Computed values

[rev-vdW-DF2//r²SCAN+rVV10] fluorinated rutile SnO2(110), with 9.3 F per nm², reaction Sn* + F* + Si(CH3)3(OCH3)(g) → Sn(OCH3)* + SiF(CH3)3(g) at a top Sn atom (originally bonded to 5 O and 1 F), 1.29 nm² cell (remark: not checked against measurements; a state may be metastable; its electronic state is in doubt; sensitive to the slab's thickness): reaction energy of the ligand's uptake = -0.35 eV
[harmonic transition-state theory on optB88-vdW//rev-vdW-DF2] *SiI4 → *SiI3 + *I on TaSi2(10-12) (Si-terminated) (remark: the same calculation in rev-vdW-DF2 missed its lab check on barriers; it probably has a faster way to split): base-10 logarithm of the forward reaction rate constant in s⁻¹ at 200 °C = 12.2, base-10 logarithm of the forward reaction rate constant in s⁻¹ at 300 °C = 12.3, base-10 logarithm of the forward reaction rate constant in s⁻¹ at 400 °C = 12.3, log10 γ at 300 °C, γ = reaction probability per gas-surface collision = 0.0
[PBEsol on HSE06 geometries] zircon-type HfSiO4, Si on the Hf site (Si_Hf), charge +2, spin 1, about C1 symmetry, nucleus: Si with 4 O at 1.60 to 1.72 Å, 1.72 Å from the atom with the most spin (remark: a lower, rearranged state exists; the isotropic part lacks core polarization): Si-29 contact hyperfine constant = 12.0 MHz, axial spin-dipolar term b of the ²⁹Si A-tensor (A∥ = a_iso + 2b) = -0.28 MHz
[DFT-HSE06] a regular O atom (as a self-trapping site) near the interface of amorphous HfO2 on amorphous In3GaZn2O8, 6.2 Å into the amorphous HfO2 from interface 2, at a site bonded to 2 Hf (remark: one site in one model; a metastable level; this method missed its lab check; includes rebonding): ΔQ = (Σ mi ΔR_i²)^½ between charge states +2 and +1 = 5.0 amu^½ Å
[ωB97M(2)//PBE0-D3(BJ)] gas-phase reaction Si(OMe)4 + H2S → Si(OMe)3(SH) + MeOH (remark: not checked against measurements; the barrier from the reactants' complex may be much higher): one-step activation enthalpy at 298 K relative to the separated reactants = 128.7 kJ mol⁻¹
[r²SCAN+rVV10//rev-vdW-DF2] cyclo[CH(CH2CH3)CH2CH2CH2CH2] adsorbed on Al/Ni-terminated NiAl(110) (remark: the same calculation in rev-vdW-DF2 missed its lab check on binding energies): harmonic-oscillator adsorption free energy at 10 Pa, 200 °C = 0.64 eV, harmonic-oscillator adsorption free energy at 10 Pa, 300 °C = 0.89 eV, harmonic-oscillator adsorption free energy at 10 Pa, 400 °C = 1.14 eV
[rev-vdW-DF2] elementary step CH2NH* + * → CH2N* + H* on Co(0001) (remark: this method missed its lab check): ETS − EIS, with the adsorbed reactant as initial state = 0.72 eV, transition-state energy referenced to the vapor-phase reactant = -0.81 eV
[r²SCAN on r²SCAN+rVV10 geometries] Si(100)-(2×1), with one OH and one H on each dimer, and every OH on the same side of the row, surface Si atom (bonded to O and 2 Si, and to F of the adsorbate; 1.5 Å below the adsorbate-free surface's top heavy atom) beside reacted F2 (split into 2 × F (on Si)), coverage 0.85 per nm² (remark: other products may be lower): initial-state Bader charge of Si (no core hole) = 1.48 e, Q_Bader of Si (final state, incl. core-hole charge) = 0.86 e
[r²SCAN+rVV10] wurtzite GaN containing 16.7 at.% erbium relative to total cations, stress-free, one quasi-random Ga40Er8N48 cell: cell volume normalized per cation site = 24.38 Å3, c/a = 1.599, mean wurtzite u value = 0.3817
[DFT-r2SCAN] YAG (Y3Al5O12), Mg incorporated on the Al sublattice (Mg_Al), on the 16a site with 6 O neighbours at a mean 1.92 Å: distance between Mg and its nearest neighbor O in the 0 charge state = 1.99 Å, off-center distance of the Mg dopant, charge state 0 = 0.09 Å
[DFT-r2SCAN] amorphous indium-gallium oxide (1:1 In:Ga), In atom (bonded to 6 O at 2.12 to 2.55 Å), defect-free, quenched sample 1 (remark: such values missed their lab check, which had only other elements; a learned potential made the glass): ¹¹⁵In quadrupolar coupling constant C_Q = -200 MHz, electric field gradient asymmetry parameter = 0.34
[DFT-HSE06] monoclinic HfO2, H–F complex (H_i–F_i), charge -1, spin 1/2, about C1 symmetry, nucleus: Hf with 7 O at 2.08 to 2.27 Å and 1 H at 2.42 Å, with the most spin (remark: this charge is never the stable one): ∫(ρ↑ − ρ↓) dV over the atom's Voronoi cell = 0.328 electrons, s-projected spin magnetization within the atom's PAW sphere = 0.002 electrons, spin-up minus spin-down p occupation in the atom's PAW sphere = 0.003 electrons, Nd↑ − Nd↓ in the atom's PAW sphere = 0.295 electrons